Calculated properties

r²SCAN+rVV10 predicts that a Ti atom (in a molecule with no bond to the surface; bonded to 4 Br) of intact adsorbed TiBr4 on OH-terminated amorphous SiO2 (4.1 OH nm⁻²) (surface coverage 0.69 nm⁻²) (remark: one small patch, and a learned potential made the glass; the surface is metastable, as it has a lower form) has a shortest Ti-Br bond distance of 2.30 Å, a distance from Ti to its farthest bonded Br neighbor of 2.36 Å and a height h above the top non-H atom of the adsorbate-free slab of 0.2 Å.